When the etch step (*O)3SiF + ClF3(g) → (*O)2SiF2 + *OClF2 (ClF3 breaking the Si-O back bond) on amorphous SiO2 surface bearing 4.1 OH per square nanometer (reacting Si: initial d(Si-F) = 1.59 Å, d(Si-O) = 1.60, 1.61, 1.63 Å, 1.63 Å bond broken, 1.45 nm² supercell) is calculated with transition-state theory on rev-vdW-DF2//r2SCAN+rVV10 (remark: r2SCAN+rVV10 missed its lab check on barriers; a lower path may exist; one patch of a glass that a learned potential made; one site of one small amorphous model; the reference surface relaxed to a lower form; the surface is metastable, as it has a lower form), the log10 of the forward rate per vacant site (s⁻¹) from the gas at a reactant partial pressure of 1 Torr and 25 °C is -2.2, the log10 of the forward rate per vacant site (s⁻¹) from the gas at a reactant partial pressure of 1 Torr and 250 °C is -1.0, the log10 of the forward rate per vacant site (s⁻¹) from the gas at a reactant partial pressure of 1 Torr and 600 °C is -0.2, the log10 of the rate constant in s⁻¹ for reaction from the adsorbed state at 25 °C is -0.7, the log10 of the rate constant in s⁻¹ for reaction from the adsorbed state at 250 °C is 4.8 and the log10 of the rate constant in s⁻¹ for reaction from the adsorbed state at 600 °C is 7.8.

We ran transition-state theory on ωB97M-V//r2SCAN+rVV10 on the reaction SiH4(g) → SiH3* + H* (dissociative adsorption; SiH3 goes to the Al adatom and H to the N rest atom) at an adatom and the nearest rest atom (bare Al and bare N) on clean Al-adatom AlN(000-1)-(2×2) surface (surface cell area 1.00 nm²) (remark: r2SCAN+rVV10 missed its lab check on barriers; a lower path may exist) and found that its log10 of the rate in s⁻¹ per unoccupied site for gas-phase reactant at 1 Torr crossing the barrier at 1100 °C is 4.5, its log10 of the rate in s⁻¹ per unoccupied site for gas-phase reactant at 1 Torr crossing the barrier at 1350 °C is 4.5, its log10 of the rate in s⁻¹ per unoccupied site for gas-phase reactant at 1 Torr crossing the barrier at 1600 °C is 4.4, its log10 of the rate constant in s⁻¹ from the adsorbed state at 1100 °C is 11.7, its log10 of the rate constant in s⁻¹ from the adsorbed state at 1350 °C is 11.8 and its log10 of the rate constant in s⁻¹ from the adsorbed state at 1600 °C is 11.9.

We ran transition-state theory on r2SCAN+rVV10 on the reaction SiH4(g) → SiH3* + H* (dissociative adsorption) at the two atoms of one dimer (bare Si and bare Si) on clean Si(001)-2×1, with one Ge atom in the nearest like top site that isn't bonded to the site (2.36 nm² cell) (remark: this method missed its lab check on barriers) and found that its log10 of the rate in s⁻¹ per unoccupied site for gas-phase reactant at 1 Torr crossing the barrier at 400 °C is 3.6, its log10 of the rate in s⁻¹ per unoccupied site for gas-phase reactant at 1 Torr crossing the barrier at 600 °C is 3.5, its log10 of the rate in s⁻¹ per unoccupied site for gas-phase reactant at 1 Torr crossing the barrier at 800 °C is 3.4, its log10 of the rate in s⁻¹ per unoccupied site for gas-phase reactant at 1 Torr crossing the barrier at 1000 °C is 3.5, its log10 of the rate constant in s⁻¹ from the adsorbed state at 400 °C is 10.3 and its log10 of the rate constant in s⁻¹ from the adsorbed state at 600 °C is 10.7.

When the reaction SiCl4(g) → SiCl3* + Cl* (dissociative adsorption) at the two atoms of one dimer (bare Si and bare Si) on otherwise chlorine-terminated Si(001)-2×1 surface (2.36 nm² surface cell) is calculated with transition-state theory on HSE06-D3(BJ)//r2SCAN+rVV10 (remark: r2SCAN+rVV10 missed its lab check on barriers), the log10 of the gas-surface reaction rate per available site (s⁻¹) at a reactant partial pressure of 1 Torr and 400 °C is 1.5, the log10 of the gas-surface reaction rate per available site (s⁻¹) at a reactant partial pressure of 1 Torr and 600 °C is 1.6, the log10 of the gas-surface reaction rate per available site (s⁻¹) at a reactant partial pressure of 1 Torr and 800 °C is 1.6, the log10 of the gas-surface reaction rate per available site (s⁻¹) at a reactant partial pressure of 1 Torr and 1000 °C is 1.7, the log10 of the rate constant (s⁻¹) for reaction from the adsorbed state at 400 °C is 8.1 and the log10 of the rate constant (s⁻¹) for reaction from the adsorbed state at 600 °C is 9.0.

We ran transition-state theory on HSE06-D3(BJ)//r2SCAN+rVV10 with a ωB97M-V cluster correction on the etch step (*Ge)3GeH + HF(g) → (*Ge)2GeHF + *GeH (HF breaking the Ge-Ge back bond) on H-terminated Ge(111) (one H per surface Ge atom) (1.25 nm² supercell) (remark: r2SCAN+rVV10 missed its lab check on barriers) and found that its log10 of the forward rate per vacant site (s⁻¹) from the gas at a reactant partial pressure of 1 Torr and 25 °C is -29.8, its log10 of the forward rate per vacant site (s⁻¹) from the gas at a reactant partial pressure of 1 Torr and 250 °C is -15.6, its log10 of the forward rate per vacant site (s⁻¹) from the gas at a reactant partial pressure of 1 Torr and 600 °C is -8.0 and its log10 of the rate constant in s⁻¹ for reaction from the adsorbed state at 25 °C is -22.9.